Pd$_{2}$AgSe$_{4}$ (Fd$\bar{3}$m), neutral silver antisite on the palladium site, 56 atoms per supercell; HSE03; density of states within about 0.4 eV of the Fermi level: 0.418 states/eV per atom
Cu3Zn (C2/m), neutral Cu-on-Zn antisite, 32-atom cell; HSE06 hybrid DFT; density of states within about 0.4 eV of the Fermi level: 0.207 states/eV per atom
YV$_{2}$Pd$_{9}$ (P4/mmm); optPBE-vdW; density of states within about 0.4 eV of the Fermi level: 0.797 states/eV per atom; spin polarisation near the Fermi level: 63.21 %; largest spin moment on one atom: 1.105 μB
La$_{2}$Ag$_{3}$Cu$_{2}$ (C2/m), neutral lanthanum-site vacancy, 28 atoms per supercell; HSE06 hybrid DFT; density of states within about 0.4 eV of the Fermi level: 0.465 states/eV per atom
α-iron disilicide, copper substitutional on iron, substitution level 1/8; DFT-LDA; density of states within about 0.4 eV of the Fermi level: 0.406 states/eV per atom; spin polarisation near the Fermi level: 16.15 %; net spin moment of the cell: 1.501 μB; largest spin moment on one atom: 0.321 μB
Si2C (I41/amd), Ge substituting for C, 1 in 10; HSE06 hybrid DFT; density of states within about 0.4 eV of the Fermi level: 0.074 states/eV per atom
L12 NbRu$_{3}$, scandium substitutional on niobium, substitution level 1/8; r²SCAN+rVV10; density of states within about 0.4 eV of the Fermi level: 1.096 states/eV per atom
Hf$_{3}$NbS$_{8}$ (P$\bar{3}$m1), bromine substitutional on sulfur (site 3 of 4), substitution level 1/24; DFT-LDA; density of states within about 0.4 eV of the Fermi level: 0.329 states/eV per atom